Simulation summary

ZrO(CO3) in Pbca by r²SCAN+rVV10 => calculated band gap 3.68 eV
Ga$_{3}$S$_{4}$ in #44 by r²SCAN+rVV10 => calculated band gap 2.59 eV
Al$_{2}$MgSb$_{2}$Se$_{4}$ in #164 by vdW-DF3-opt2 => calculated band gap 0.28 eV
CuSi$_{2}$ in #119 by DFT-r2SCAN => calculated band gap 0.00 eV
ClNa$_{15}$O$_{24}$Zr$_{8}$ in #8, start: r²SCAN by GW (G0W0 from r²SCAN) => calculated band gap 5.87 eV
F$_{8}$TaY in #15 by r²SCAN+rVV10 => calculated band gap 5.75 eV
FeI$_{3}$Tl in #62 by r²SCAN+U+rVV10 => calculated band gap 2.25 eV
CaNaP in #129 by DFT-HSE06 => calculated band gap 2.08 eV
AgLi$_{4}$O$_{9}$Si$_{2}$Ti in #99 by DFT-HSE06 => calculated band gap 2.23 eV
Ge$_{4}$K$_{3}$Li in #62, start: r²SCAN by GW (G0W0 from r²SCAN) => calculated band gap 2.08 eV
Ba$_{3}$HfO$_{5}$ in #123 by DFT-r2SCAN => calculated band gap 2.67 eV
GeTaW$_{2}$ in #129 by DFT-r2SCAN => calculated band gap 0.00 eV